crystal  case  functional  remark  energy of the transition state relative to the neutral dangling bond alone, H2 in the gas and a hole at the valence edge of GaAs [eV]  energy of the final state relative to the neutral dangling bond alone, H2 in the gas and a hole at the valence edge of GaAs [eV]
unsaturated bond on a Ga atom bonded to three As atoms, close to the interface of HfO2 on GaAs(110)  1.0 Å into the GaAs from interface 2, the lower (110) face of GaAs against HfO2, total charge +1, reaction: Ga-H + H on an anion → bare Ga + H2  HISS  one path at one site in one model; not checked against measurements  -0.62  -1.17
a Ga dangling bond (backed by two As and one O) near the interface of Al2O3 on Ga-terminated GaAs(001)  0.5 Å into the GaAs from interface 2, the lower cation-terminated (001) face of GaAs against Al2O3, total charge +1, reaction: Ga-H + H in a bond of the channel → bare Ga + H2  HISS  one path at one site in one model; the bonds that change differ from those named; not checked against measurements  0.32  -0.94